Computed values

Co(CO)4(ads) → Co(CO)3(ads) + CO(ads) on mixed-terminated (Al/Co) CoAl(110) by optB88-vdW//rev-vdW-DF2 (remark: the same calculation in rev-vdW-DF2 missed its lab check; it probably has a faster way to split; no saddle, as the path falls straight to the products) => peak energy of the proposed reaction pathway with respect to the adsorbed reactant 0.06 eV, highest energy on the proposed pathway, relative to the vapor-phase reactant -3.71 eV